First-principles data

[r2SCAN molecular dynamics] hydroxylated monoclinic HfO2(-111), with 2.3 terminal OH and 2.3 bridging OH per nm², then modified (added HCl: 0.8 per nm²), recoil ejection of HfCl from the surface, kick along the outward normal to the group HfCl as a whole, which has 6 Hf-O bonds to the surface and whose Hf lies 2.41 Å below the highest atom, 1.31 nm² cell at 0 K, one trajectory after a recoil of 14.87 eV, the departing fragment being the kicked atoms with any ligands that hung on them, less any that have broken away (remark: may be off, as the trajectory didn't conserve energy well): backward pull on the departing fragment at 176.8 fs = 0.72 eV/Å, backward pull on the departing fragment at 229.3 fs = -0.03 eV/Å, backward pull on the departing fragment at 289.3 fs = 0.68 eV/Å, backward pull on the departing fragment at 361.3 fs = 0.65 eV/Å